Computed values

scalar-relativistic r2SCAN predicts that a single gas-phase pair of neutral C and Fe atoms (μ < 0 if Fe is δ−, lowest-energy electronic solution found) has a μ(R = 0.8 Å) of 1.61 D, a μ(R = 0.9 Å) of -1.27 D, a μ(R = 1 Å) of -0.69 D, a μ(R = 1.1 Å) of -0.03 D, a μ(R = 1.2 Å) of 0.64 D and a μ(R = 1.3 Å) of 1.25 D. ωB97M-V without VV10//ωB97X-D3(BJ) predicts that gaseous dioxane (name: 1,4-dioxane) has a μ of 0.00 D and an orientationally averaged static electronic polarizability of 8.51 Å³. PBE0-D3(BJ) predicts that gaseous Cu(nacnac)2 (nacnac: N,N'-dimethyl-2,4-pentanediiminato) has a dipole moment of 0.00 D, a HOMO level of -4.88 eV, a calculated frontier orbital energy gap of 3.56 eV, a zero-point vibrational energy (ZPVE) of 1020.7 kJ mol⁻¹, a standard molar entropy S°_m(298 K) of 645 J/(mol K) and a harmonic wavenumber of the strongest infrared band of 1547 1/cm. scalar-relativistic r2SCAN gives a single gas-phase pair of neutral Cl and Se atoms (μ < 0 if Se is δ−, lowest-energy electronic solution found) a μ(R = 0.5 Å) of -0.22 D, a μ(R = 0.6 Å) of -0.43 D, a μ(R = 0.7 Å) of -0.26 D, a μ(R = 0.8 Å) of -0.21 D, a μ(R = 0.9 Å) of -1.02 D and a μ(R = 1 Å) of -1.22 D. ωB97M-V without VV10//ωB97X-D3(BJ) gives gaseous Fe(PF3) (name: (trifluorophosphine)iron) (remark: a ground state's spin is unsure) a μ of 0.31 D. ωB97M-V without VV10//ωB97X-D3(BJ) gives gaseous GaMe2(CH2tBu) (name: dimethyl(neopentyl)gallium) a μ of 0.13 D. rev-vdW-DF2 gives gaseous GaC9H19N2, the monomer of Ga2(C7H13N2)2(Me)4 (C7H13N2 has SMILES CC(C)[N-]C1=NCCC1) (from the crystal with space group P21/c, 2 formula units per primitive cell, hypothetical packing copied from the Al analogue) a dipole moment μ of 2.61 D and a lowest vibrational frequency in the harmonic approximation of 26 1/cm. rev-vdW-DF2 gives gaseous MoCl5, the monomer of Mo2Cl10 (from the crystal with space group Pnma, 4 formula units per primitive cell) a dipole moment μ of 0.62 D and a lowest vibrational frequency in the harmonic approximation of 50 1/cm.